Computed values

* low-density amorphous InGaZnO4 (5.24 g/cm³), O atom (of a hydroxyl; neighbours In at 2.22 Å (which has 5 O), In at 2.23 Å (6 O), In at 2.41 Å (3 O); H at 0.972 Å; 0.97 Å from the defect) at interstitial H (charge -1; as a hydroxyl; nearest metals In at 2.5 Å, In at 2.7 Å, Zn at 2.8 Å, In at 2.8 Å and In at 3.1 Å): LAK on r2SCAN geometries (remark: such values missed their lab check; a learned potential made the glass; metals trap two of the electrons, and in HSE06 such forms are almost never as stable as charge +1; includes a lasting rearrangement of the glass) oxygen-17 quadrupolar coupling C_Q -6.46 MHz, EFG tensor asymmetry 0.16